First-principles data

C in Fd-3m, S_C–Cᵢ pair, charge +1, spin 1/2, about C1 symmetry, nucleus: C with 3 C at 1.33 to 1.44 Å, part of the defect and with the most spin by DD-PBE0 on HSE06 geometries → isotropic ¹³C hyperfine coupling a 80.1 MHz, axial ¹³C hyperfine coupling b (A∥ = a + 2b) 78.0 MHz, net spin on the atom (in its Voronoi cell) 0.645 electrons
4H-CSi in P6₃mc, Sc_Si–Cᵢ pair, 4H polytype, charge 0, spin 1/2, on the quasi-cubic site of Si, about Cs symmetry, nucleus: C with 1 C at 1.29 Å, 2 Si at 1.86 Å and 1 Sc at 2.34 Å, with the most spin by r²SCAN on HSE06 geometries (remark: in a test radical the isotropic part was over 25% off the all-electron value) → isotropic ¹³C hyperfine coupling a 59.6 MHz, axial ¹³C hyperfine coupling b (A∥ = a + 2b) 31.0 MHz
diamond-cubic Ge in Fd-3m, C_Ge–S_Ge pair, at the measured lattice, charge +1, spin 1/2, about C3v symmetry, nucleus: C with 3 Ge at 1.99 to 2.00 Å, part of the defect and with the most spin by DFT-HSE06 → isotropic ¹³C hyperfine coupling a 106 MHz, axial ¹³C hyperfine coupling b (A∥ = a + 2b) 58.5 MHz, net spin on the atom (in its Voronoi cell) 0.678 electrons, net s spin on the atom (in its PAW sphere) 0.026 electrons, net p spin on the atom (in its PAW sphere) 0.338 electrons
monoclinic ZrO2 in P21/c, C on O's site next to Y on Zr's site, charge +2, spin 1/2, on the O site with 3 Zr at a mean 2.09 Å, about C1 symmetry, nucleus: C with 2 O at 1.37 to 1.40 Å, 2 Zr at 2.31 to 2.54 Å and 1 Y at 2.67 Å, part of the defect and with the most spin by r²SCAN on HSE06 geometries (remark: in a test radical the isotropic part was over 25% off the all-electron value) → isotropic ¹³C hyperfine coupling a 124 MHz, axial ¹³C hyperfine coupling b (A∥ = a + 2b) 57.7 MHz